{"compound": "ordered Hf0.5Zr0.5O2", "space_group": "P-1, no. 2", "system": "interstitial cobalt atom (Co_{i}), atomically ordered alloy", "method": "DD-RSH-CAM", "nearest-neighbour Co–O distance, charge state +5 [Å]": 1.79, "nearest-neighbour Co–O distance, charge state +3 [Å]": 1.82, "nearest-neighbour Co–O distance, charge state +2 [Å]": 1.93, "nearest-neighbour Co–O distance, charge state +1 [Å]": 1.99, "nearest-neighbour Co–O distance, charge state 0 [Å]": 1.95, "nearest-neighbour Co–O distance, charge state -1 [Å]": 1.99}
{"compound": "α-quartz GeO2", "space_group": "P3121", "system": "Co on Ge's site", "method": "r2SCAN", "remark": "this charge state isn't settled", "nearest-neighbour Co–O distance, charge state +4 [Å]": 1.69, "displacement of Co from the lattice site in charge state +4 [Å]": 1.80, "nearest-neighbour Co–O distance, charge state +1 [Å]": 1.71, "displacement of Co from the lattice site in charge state +1 [Å]": 0.02, "nearest-neighbour Co–O distance, charge state 0 [Å]": 1.77, "displacement of Co from the lattice site in charge state 0 [Å]": 0.03}
{"compound": "B-Nb2O5", "space_group": "C2/c", "system": "Co on Nb's site", "method": "DD-RSH-CAM", "nearest-neighbour Co–O distance, charge state -3 [Å]": 2.00, "displacement of Co from the lattice site in charge state -3 [Å]": 0.14}
{"compound": "LiNbO3-type lithium tantalate", "system": "lithium-site cobalt (Co_{Li})", "method": "r2SCAN", "nearest-neighbour Co–O distance, charge state +2 [Å]": 1.92, "displacement of Co from the lattice site in charge state +2 [Å]": 0.32, "nearest-neighbour Co–O distance, charge state +1 [Å]": 2.03, "displacement of Co from the lattice site in charge state +1 [Å]": 0.06, "nearest-neighbour Co–O distance, charge state 0 [Å]": 2.14, "displacement of Co from the lattice site in charge state 0 [Å]": 0.30}